Computed values

InMe3 adsorbed on fluorinated bixbyite Y2O3(111), with 9.3 F per nm², adsorbed without dissociation, 0.52/nm² by r²SCAN+rVV10 (remark: one of several forms of this termination) -> length of the shortest adsorbate-to-surface C-Y bond 2.98 Å, length of the shortest adsorbate-to-surface In-O bond 2.22 Å, largest change in In–C bond distance upon adsorption 0.061 Å